Computed values

Q: What does PBEsol+D3(BJ) give for SrAl2P2 in R-3m?
A: The Hill-averaged shear modulus GH is 43.52 GPa, the aggregate Young's modulus Y (VRH) is 108.1 GPa, the elastic stiffness c11 is 141.6 GPa, the elastic stiffness c12 is 33.64 GPa, the elastic stiffness c13 is 38.74 GPa and the elastic stiffness c33 is 124.6 GPa.

Task: estimate the DFT-LDA result for In2Se in P-3m1 (-0.5% biaxial strain in the (11-20) plane).
Answer: minimum optical phonon frequency ω_min at the Γ point (imaginary modes negative) 94.10 1/cm